Compound, Symmetry, Case, Theory, Remark, Result
the reaction CoCp(CO)2* → Co(CO)2* + (Cp)* on Si-terminated CoSi2(111) precovered with 2.0 (Cp) per nm², -, 1.49 nm² cell, r2SCAN+rVV10//rev-vdW-DF2, "the same calculation in rev-vdW-DF2 missed its lab check on clean surfaces' barriers; the layer rearranges into a higher form than its reference, and a lower one may exist; the search may have missed a lower arrangement of the layer; DFT didn't follow the whole path; the clean surface's value is doubtful", ΔE_TS relative to the clean surface (gas-phase reference for both) 1.14 eV
HfZrO4, "Pc, #7", "complex of a N substitutional on O and a La substitutional on Hf, polar orthorhombic phase, Hf and Zr in alternate (001) planes, charge +1, spin 1/2, on the O site with 2 Hf and 2 Zr at a mean 2.19 Å, about C1 symmetry, nucleus: La with 7 O at 2.27 to 2.77 Å and 1 N at 2.64 Å, part of the defect, 2.64 Å from the atom with the most spin", PBEsol on HSE06 geometries, this charge is never the stable one, net spin within the atom's Voronoi cell 0.005 electrons
a-InZnO (In:Zn = 1:5), -, "O atom (bonded to 4 Zn; 2.79 Å from the defect) at interstitial H (charge -1; as H on metal; nearest metals Zn at 1.7 Å, Zn at 1.8 Å, Zn at 2.2 Å, Zn at 2.7 Å and Zn at 2.7 Å)", HSE06 on r2SCAN geometries, such values missed their lab check; a learned potential made the glass; usually not the lowest form at this charge, C_Q (e²qQ/h) of ¹⁷O 1.48 MHz
amorphous 5:1:3 indium-gallium-zinc oxide, -, "In atom (bonded to 5 O and 1 H; to 5 O without the defect; 1.94 Å from the defect) at interstitial H (charge -1; as H on metal; nearest metals Zn at 1.7 Å, In at 1.9 Å, In at 2.7 Å, In at 3.3 Å and Ga at 3.3 Å)", HSE06 on r2SCAN geometries, "such values missed their lab check, which had only other elements; a learned potential made the glass; usually not the lowest form at this charge", ¹¹⁵In nuclear quadrupole coupling constant (C_Q) 228 MHz
non-crystalline In2O3, -, "In atom (bonded to 6 O at 2.12 to 2.29 Å), quenched, defect-free, sample ID 6", HSE06 on r2SCAN geometries, "such values missed their lab check, which had only other elements; a learned potential made the glass; the sign means little, as η is near 1", ¹¹⁵In nuclear quadrupole coupling constant (C_Q) 163 MHz
diffusion of the pair of substitutional Cl and a vacancy on Cu sites along the (112)[1-10] symmetric tilt grain boundary in θ-CuAl2, -, -, PBEsol, "not checked against measurements; the defect's lowest form includes an antisite, and might come apart", segregation energy of the defect from the CuAl2 lattice interior (negative = trapped at the boundary) -1.38 eV
MgO, -, "complex of a N substitutional on O and a N substitutional on O, charge -1, spin 1/2, about D2h symmetry, nucleus: Mg with 1 N at 2.09 Å and 5 O at 2.12 to 2.14 Å, 2.09 Å from the atom with the most spin, mean of 4 alike", DD-PBE0 on HSE06 geometries, the isotropic part lacks core polarization, ²⁵Mg isotropic hyperfine coupling constant 2.28 MHz; b(²⁵Mg) = (A∥ − a)/2 -0.11 MHz
BaF2(111), -, "top Ba atom (originally bonded to 7 F) carrying 1 NH3, 1.48 nm² supercell", r2SCAN+rVV10, -, atomic charge of Ba from Bader analysis 1.71 e; overall QTAIM (Bader) charge of the ligands 0.02 e; outward movement of the Ba atom 0.06 Å; shortest bond distance from the Ba atom to the surface 2.65 Å; number of surface atoms still bonded to the Ba atom 7